a-SiO2 with an OH site density of 4.1 sites/nm², reaction O-H* + HfCp2Cl2 → O-Hf(C5H5)2Cl* + HCl (HfCp2Cl2 = dichlorobis(cyclopentadienyl)hafnium) at a full inhibitor layer of (dimethylamino)trimethylsilane (bound by SiMe3(NMe2) + H* → SiC3H9* + C2H7N; 2.8 per nm²), supercell area 1.45 nm², p_gas = 10 Pa; transition-state theory on HSE06-D3(BJ)//r2SCAN+rVV10 (remark: not checked against measurements; a higher saddle may lie on the way; one patch of a glass that a learned potential made; the slab has a lower form; with estimated vibrations); log10 k_fwd (k_fwd in s⁻¹, adsorbed reactant) at 250 °C: -20.2